Calculated properties

According to DD-RSH-CAM + a hydrogenic model with r2SCAN's band mass, the Naᵢ defect in zinc-blende CdTe (remark: a lower state may be missing; spin-orbit coupling matters here, and is left out; this method missed its lab check) has a (1+/0) thermodynamic transition level above the valence band edge of 1.95 eV and a (1+/0) thermodynamic transition level below the conduction band edge of 0.01 eV.